Simulation summary

r2SCAN with HSE06 band edges gives V_Zn in TaZn2N3 (No. 36) an ε(-/2-) − Ev of 1.09 eV and an Ec − ε(-/2-) of 2.40 eV.